First-principles data

compound; system; functional; remark; core-level C 1s binding-energy shift (relative to C bonded to 3 H and Si in gaseous SiMe3(NEt2)) [eV]; initial-state part of the C 1s shift (relative to C bonded to 3 H and Si in gaseous SiMe3(NEt2)) [eV]; final-state (screening) part of the C 1s shift (relative to C bonded to 3 H and Si in gaseous SiMe3(NEt2)) [eV]
dehydrated a-SiO2 (strained, exposed Si sites, 1.4 free OH nm⁻²); "C atom (bonded to 3 H and Si; one of 3 alike) of intact adsorbed SiMe3(NEt2), 0.69 nm⁻² coverage"; r2SCAN ΔSCF on r2SCAN+rVV10 geometries; "not checked against measurements; one small patch, and a learned potential made the glass; the surface is metastable, as it has a lower form"; 0.91; 1.60; -0.69